DFT results

According to r2SCAN+D3(BJ), Ge4AsP3Se4 (P1) has a Γ-point frequency of the computational cell's topmost phonon branch of 417.6 cm-1 and an alloy formation enthalpy from the C2/m parent compounds GeAsSe and GePSe of 3.198 meV/atom.